Calculated properties

Q: What does DFT-HSE06 give for N on O's site in rutile GeO2 [P42/mnm] (charge 0, spin 1/2, about C2v symmetry, nucleus: Ge with 6 O at 1.88 to 1.91 Å, 4.35 Å from the atom with the most spin) (remark: the isotropic part lacks core polarization)?
A: The smallest-magnitude principal value of the ⁷³Ge hyperfine tensor is 1.16 MHz, the principal HFCC A(⁷³Ge), intermediate in magnitude is 1.17 MHz and the ⁷³Ge A-tensor eigenvalue of largest magnitude is 1.26 MHz.

Q: What does DFT-r2SCAN give for the polar Pca2₁ phase of Hf0.25Zr0.75O2 with 12.5 cat.% Gd and compensating vacancies on 3.12% of O sites (unstressed, one Zr21Hf7Gd4O62 special quasi-random structure, single-domain, long axis labelled 1, positive 3 along the polarization relative to the fluorite parent phase) (remark: not checked against measurements; the polar phase is strongly distorted; a more distorted form of the stress-free polar phase is lower; linear only in small strains)?
A: The piezoelectric stress constant e31 is -1.34 C m⁻², the piezoelectric stress constant e32 is -1.04 C m⁻², the piezoelectric stress constant e15 is 0.04 C m⁻² and the piezoelectric stress constant e24 is 0.90 C m⁻².

Task: estimate the PBE0-D3(BJ)//ωB97X-D3(BJ) result for the gas-phase dissociative electron attachment e⁻ + P(SiH3) → P⁻ + SiH3 (remark: not checked against measurements).
Answer: minimum energy thermochemically required for the reaction at 0 K 1.93 eV

Task: estimate the HSE06 on r2SCAN+rVV10 geometries result for Ce-substituted Pca2₁ HfO2, 18.8% of cation sites (zero stress, single Hf26Ce6O64 SQS, homogeneous polarization switching via the tetragonal phase).
Answer: calculated VBM–CBM gap (at the transition state) 3.90 eV

Q: What does RPBE//rev-vdW-DF2 give for Co(CH3CH(CH3)NC(CH2)NCH(CH3)CH3)* → Co* + CH3CH(CH3)NC(CH2)NCH(CH3)CH3* on the Si-terminated CoSi2(111) surface (remark: this method puts whole depositions too far uphill)?
A: The reaction energy at infinite separation of the adsorbed species is -0.20 eV.

Task: estimate the detailed balance with unit sticking on rev-vdW-DF2 result for a SiBr4 surface species on C54-TiSi2(131) with Si and Ti in the outermost layer (axis lengths a < b < c) (remark: this method missed its lab check on binding energies; a pose with a barely broken bond is lower; some starts fell apart, so it may be short-lived).
Answer: log10(k_d/s⁻¹) for desorption at 200 °C 5.9, log10(k_d/s⁻¹) for desorption at 300 °C 7.5 and log10(k_d/s⁻¹) for desorption at 400 °C 8.6

Q: What does rev-vdW-DF2 give for the reaction CH3OH* → CH3* + OH* on Ir(111) precovered with 13.6 F per nm² (1.03 nm² cell) (remark: this method missed its lab check on clean surfaces' barriers; only an estimate, as no saddle converged)?
A: The activation barrier relative to the adsorbed reactant is 1.31 eV, the reverse E_a relative to isolated adsorbed products is 0.76 eV and the transition-state energy relative to that on the clean surface, both referenced to the gas phase is -2.11 eV.

Task: estimate the B2GP-PLYP-D3(BJ)//ωB97X-D3(BJ) result for the CF2Br⁻ + Br dissociation channel of electron attachment to an isolated CF2Br2 molecule (remark: not checked against measurements).
Answer: minimum energy thermochemically required for the reaction at 0 K 0.45 eV

Q: What does rev-vdW-DF2 give for Y/1H-NbS2 monolayer with one upper-face S monovacancy (one Y atom, no substrate) (relaxed adsorption geometry, approach from above) (remark: the same calculation in r2SCAN+rVV10 missed its lab check)?
A: The z (mid-plane of the sheet = 0) is 2.51 Å.

Task: estimate the DFT-HSE06 result for interstitial H near the Si(111)/SiO2 interface (host a-SiO2, depth from interface 2: 0.1 Å, bonded neighbors: 2 Si at q = +1, 1 Si at q = -1) (remark: one site in one model).
Answer: total spin moment in charge state -1 0.00 μB, shortest bond length of the H atom, to Si, charge state -1 1.527 Å and IAO partial charge on H (charge state -1) -0.19 e

Task: estimate the ωB97M-V//ωB97X-D3(BJ) result for gaseous Rh(acac)(chd)⁺ (cation of: (acetylacetonato)(1,3-cyclohexadiene)rhodium).
Answer: lowest-energy spin multiplicity 2

Q: What does transition-state theory on r2SCAN+rVV10 give for the etch step (*Ge)2(*GeH)GeH + HCl(g) → (*Ge)(*GeH)GeHCl + *GeH (HCl breaking the Ge-Ge back bond) on Ge(100)-(2×1), with one H on each dimer atom (1.28 nm² cell) (remark: this method missed its lab check on barriers; a lower path may exist)?
A: The log base 10 of the number of barrier crossings per second per open site from the gas at 25 °C and 1 Torr is -16.2, the log base 10 of the number of barrier crossings per second per open site from the gas at 250 °C and 1 Torr is -7.9, the log base 10 of the number of barrier crossings per second per open site from the gas at 600 °C and 1 Torr is -3.3, the common logarithm of the rate coefficient in s⁻¹ for crossing the barrier from the adsorbed state at 25 °C is -10.1 and the common logarithm of the rate coefficient in s⁻¹ for crossing the barrier from the adsorbed state at 250 °C is -0.6.

Task: estimate the LAK on r2SCAN geometries result for a Zn atom (bonded to 4 O; 3.60 Å from the defect) at an O vacancy holding one H (charge +1; as H on metal; the missing O was bonded to 2 In and 2 Zn; nearest metals In at 2.1 Å, In at 2.3 Å, Zn at 2.5 Å, Zn at 3.1 Å and In at 3.7 Å) in amorphous In-Ga-Zn oxide (In:Ga:Zn = 2:1:2) (remark: such values missed their lab check; a learned potential made the glass).
Answer: C_Q(⁶⁷Zn) 21.1 MHz

Task: estimate the DFT-HSE06 result for interstitial H near the interface of SiO2 on the polar faces of 4H-SiC (1.0 Å into the 4H-SiC from interface 1, the Si face, (0001), of 4H-SiC against SiO2, bonded to 1 C + 1 Si at charge +1, bonded to 3 Si at charge -1) (remark: one site in one model; this method missed its lab check).
Answer: isotropic hyperfine coupling constant A_iso of the 29Si nucleus with the most spin density, charge state 0 -316.0 MHz

Q: What does transition-state theory on optB88-vdW//r2SCAN+rVV10 give for the reaction O-H* + MoF6 → O-MoF5* + HF at a full inhibitor layer of butylphosphonic acid (bound by BuPO3H2 + OH* → PC4H10O3* + H2O; 3.4 per nm²), less one molecule per cell, on amorphous SiO2 with 4.1 OH per nm² (1.45 nm² cell, gas at 10 Pa) (remark: not checked against measurements; an unconfirmed saddle; one patch of a glass that a learned potential made; the separated products may be too high; the slab has a lower form; with estimated vibrations)?
A: The log10(net TOF / s⁻¹) at 250 °C, without competing reactions is -3.9, the log10(net TOF / s⁻¹) at 400 °C, without competing reactions is -3.2 and the log10(net TOF / s⁻¹) at 550 °C, without competing reactions is -2.8.

Q: What does r2SCAN+rVV10 give for one Ga atom on free-standing pristine monolayer 1T-PtS2 (remark: not checked against measurements)?
A: The penetration barrier through the sheet from the most stable site is 3.62 eV.

Q: What does PBE0-D3(BJ)//ωB97X-D3(BJ) give for the gas-phase dissociative electron attachment e⁻ + GeH2(CF3) → GeH(CF3)⁻ + H (remark: not checked against measurements)?
A: The minimum energy thermochemically required for the reaction at 0 K is 0.56 eV.

Task: estimate the PBE0-D3(BJ)/SMD//B3LYP-D4 result for the cleavage of the Si–H bond in SiH(SiH3)2-H (Si cluster model) by aqueous OH⁻ (2 additional explicit H₂O, etchant at 1 mol L⁻¹, alternative pathway (associative) rather than the lowest found) (remark: this method missed its lab check).
Answer: ΔG‡(25 °C, largest rise from reactants or any earlier minimum) 61.0 kJ mol⁻¹

Task: estimate the HSE06 ΔSCF on r2SCAN geometries result for nitrogen at the sulfur position in 2H-tungsten disulfide [P63/mmc, hexagonal] (2H polytype, at the measured lattice, charge -1, atom: S with 3 W at 2.41 to 2.42 Å and 1 N at 2.76 Å, 2.8 Å from the defect) (remark: such values missed their lab check, which had only other elements).
Answer: S 2p XPS chemical shift relative to the defect-free host -0.65 eV

Task: estimate the optB88-vdW//rev-vdW-DF2 result for the reaction RuCp2* → Ru(Cp)* + (Cp)* on Ru(10-15) precovered with 1.8 (Cp) per nm² (1.69 nm² of surface per periodic cell) (remark: the same calculation in rev-vdW-DF2 missed its lab check on clean surfaces' barriers; the barrier may be too high, as the path starts above the reactants' lowest state).
Answer: activation barrier relative to the adsorbed reactant 0.61 eV and transition-state energy referenced to the vapour-phase reactant -1.42 eV

Task: estimate the PBE0-D3(BJ) result for gaseous VO(OEt)3.
Answer: dipole moment 0.71 D, HOMO eigenvalue -7.84 eV, calculated ε_LUMO − ε_HOMO 6.21 eV, zero point energy 565.3 kJ mol⁻¹, S°_298 529 J/(mol K) and wavenumber of the strongest IR-active mode in the harmonic approximation 1135 cm-1

Q: What does HSE06-D3//r2SCAN+rVV10 give for MgCp2 adsorbed on Si(100)-(2×1), with one Cl on each dimer atom (adsorbed without dissociation, 0.85/nm²) (remark: not checked against measurements)?
A: The E_ad (negative values indicate attraction to the surface) is -0.51 eV.

Task: estimate the DFT-PBEsol result for polar orthorhombic HfO2 (space group Pca2_1) with 3.12% of the cations replaced by V and 1.56% of the anions replaced by N (zero stress, one Hf31VO63N special quasirandom structure (SQS)) (remark: not checked against measurements).
Answer: mean optical dielectric constant 5.27

Task: estimate the r2SCAN ΔSCF on r2SCAN+rVV10 geometries result for a surface Ru atom (bonded to 6 Al and 4 Ru, and to N of the adsorbate; level with the adsorbate-free surface's top heavy atom; one of 2 alike) beside intact adsorbed NH on bare RuAl(110) (coverage 1.00 per nm²) (remark: its lab check passed, but had no case like this).
Answer: Ru 3d5/2 CLS relative to the substrate component 0.37 eV, Ru 3d5/2 initial-state shift vs. the substrate line 0.47 eV and final-state contribution to the Ru 3d5/2 core-level shift relative to the substrate peak -0.10 eV